Computed values

[DD-PBE0 on HSE06 geometries] AlN, Li–Si complex (Li_Al–Si_Al), charge 0, spin 1/2, about C1 symmetry, nucleus: Al with 4 N at 1.87 to 1.91 Å, 1.89 Å from the atom with the most spin, the higher in isotropic coupling's size of 2 such: ²⁷Al quadrupolar coupling constant = 5.09 MHz, net spin within the atom's Voronoi cell = -0.003 electrons